compound	case	method	remark	result
the reaction acac* + HCOOH* → Hacac* + HCOO* on Mo(110)	Hacac: acetylacetone (enol), acac: acetylacetonate	RPBE//rev-vdW-DF2	not checked against measurements	surface reaction energy ΔE, each adsorbate in its own cell 0.20 eV
reaction Al(C2H5)2* + CuCl* → Al(C2H5)2Cl* + Cu* on the Al-terminated θ-CuAl2(001) surface	-	rev-vdW-DF2	this method puts whole depositions too far uphill; the surface itself rearranges	surface reaction energy ΔE, each adsorbate in its own cell -0.30 eV
amorphous SiO2 with 4.1 OH per nm², carrying the product of O-H* + Ru(EtCp)(dmpd) → O-Ru(EtCp)* + Hdmpd	reaction Ru(EtCp)* + H2 → RuH(EtCp)* + H* (with that H on an atom that held the fragment), slab cell with a surface area of 1.45 nm²	optB88-vdW//r2SCAN+rVV10	not checked against measurements; one patch of a glass that a learned potential made; the precursor's own reaction is doubtful; the product is barely a minimum; the reference surface isn't in its lowest form; the reference surface relaxed to a lower form; the slab has a lower form	adsorbed-product state energy with respect to the isolated reactants 0.55 eV
the reaction Ru(C6H6)(tmm)* → Ru(CH2C(CH)CH2)(C6H6)* + H* on Ru(0001) precovered with 12.6 O per nm²	1.59 nm² cell, tmm: trimethylenemethane	r2SCAN+rVV10//rev-vdW-DF2	this method puts whole depositions too far uphill; includes a transfer of charge that depends on the cell, and is probably overstated	surface reaction energy ΔE, each adsorbate in its own cell -0.42 eV
reaction Al(EtCp)Cl* → Al(EtCp)* + Cl* on Al/Ir-terminated IrAl(110)	-	rev-vdW-DF2	this method puts whole depositions too far uphill	surface reaction energy ΔE, each adsorbate in its own cell 0.67 eV
Cl-terminated Ge(100)-(2×1), one Cl per dimer atom	etch step (*Ge)GeCl3 + *Ge-Cl → *Ge-*Ge + GeCl4(g), where the two that stay were already bonded before the step (GeCl4 leaving, with a neighbour's Cl; once the site has reacted with 2 Cl2), A = 1.28 nm² per surface cell	rev-vdW-DF2//r2SCAN+rVV10	not checked against measurements; includes the strain of a crowded layer	ΔE_rxn before desorption of the products -0.37 eV
CH3CHCHC(ads) → CH2CHCHC(ads) + H(ads) on the Rh(211) surface	-	optB88-vdW//rev-vdW-DF2	not checked against measurements	surface reaction energy ΔE, each adsorbate in its own cell -0.38 eV
bare C54-TiSi2(001)	reaction MoOCl4 → MoOCl2* + Cl* + Cl* (in which further bonds part too), 1.57 nm² cell	optB88-vdW//r2SCAN+rVV10	not checked against measurements; other bonds change too; the slab has a lower form	adsorbed-product state energy with respect to the isolated reactants -6.56 eV